Calculations on orthorhombic gallium antimonide (GaSb) [Immm, #71] with PW91 yield a DOS within ~0.2 eV of EF of 0.388 states/eV per atom and a mean magnitude of the group velocity on the Fermi surface of 12.13 10⁵ m/s. With DFT (PBEsol), we obtain for tetragonal TiCuPtAl [P4mm, #99] a DOS within ~0.2 eV of EF of 0.739 states/eV per atom, a mean magnitude of the group velocity on the Fermi surface of 3.431 10⁵ m/s, an isotropically averaged Drude plasma energy of 4.745 eV, an in-plane Drude plasma frequency of 4.798 eV, a directionally averaged resistivity–mean free path product of 9.591 10⁻¹⁶ Ω m² and a basal-plane resistivity scaling figure of merit (ρ0λ) of 8.667 10⁻¹⁶ Ω m².